First-principles data

La2AlNiO6 [C2/m] was studied in SevenNet-0 (machine-learned potential) (remark: doubtful: the cell and its end members may not have kept one structure), where its formation energy referenced to the Imma phases of LaNiO<sub>3</sub> and LaAlO<sub>3</sub> equals 37.76 meV per atom.